Computed values

HfSnO4 (P-3m1, trigonal) by r2SCAN+D3(BJ) -> volume 13 Å³/atom
L12 VRh3, under biaxial strain of +1.6% in the (111) plane by HSE -> calculated band gap 0.0 eV
Y2Ni8SiGe (Immm) by r²SCAN -> volume 14 Å³/atom
MoMnAs (P4/nmm) by GGA-PBEsol -> lattice constant a 3.772 Å, lattice constant c 6.336 Å, density 8.320 g/cm³, mean distance to the nearest neighbour 2.518 Å, shortest distance from Mn to its first shell of neighbours 2.450 Å, longest distance from Mn to its first shell of neighbours 2.762 Å
Cs4AuH3 (Fmmm, orthorhombic), Fmm2-type ordering by r²SCAN -> energy relative to the Pmmm order 0.049 meV/atom
Sr3Fe2O4I2 (I4/mmm, tetragonal) by r²SCAN -> density of states within about 0.4 eV of the Fermi level 0.238 states/eV per atom, spin polarisation near the Fermi level -73.03 %, shear modulus (Hill average) 21.67 GPa, Young's modulus (Hill average) 53.52 GPa, elastic constant C11 121.4 GPa, elastic constant C12 65.29 GPa
Nb4O5 (P4_2/nmc, tetragonal), under biaxial strain of +2.4% in the (100) plane by r²SCAN -> reflectance at 589 nm 43.88 %, refractive index at 589 nm 4.335, extinction coefficient at 589 nm 1.561, refractive index at 193 nm 1.924, extinction coefficient at 193 nm 1.188
Cs2CeCl6 (P-3m1, trigonal) by PET-OMat-S (machine-learned potential) -> elastic constant C44 2.74 GPa, Poisson's ratio (Hill average) 0.292, longitudinal speed of sound in a polycrystal 2.149 km/s, transverse speed of sound in a polycrystal 1.164 km/s, elastic Debye temperature 117.7 K
BaYLiSSe2 (Cmcm, orthorhombic), constrained to the BaScLiSSe2 lattice by r²SCAN -> mean distance to the nearest neighbour 2.585 Å, mean distance from the Y site to its 6 nearest neighbours 2.778 Å
MgCd2ZnS4 (P-42m) by GAM -> mean electron effective mass 0.21 m_e
VBAsO (P4/nmm, tetragonal) by TM -> reflectance at 589 nm 41.68 %, refractive index at 589 nm 3.406, extinction coefficient at 589 nm 1.987, refractive index at 193 nm 1.538, extinction coefficient at 193 nm 1.896
Cr3Ti4 (I4/mmm, tetragonal) by PET-OMat-S (machine-learned potential) -> elastic constant C44 10.42 GPa, Poisson's ratio (Hill average) 0.422, longitudinal speed of sound in a polycrystal 5.282 km/s, transverse speed of sound in a polycrystal 1.943 km/s, elastic Debye temperature 268.9 K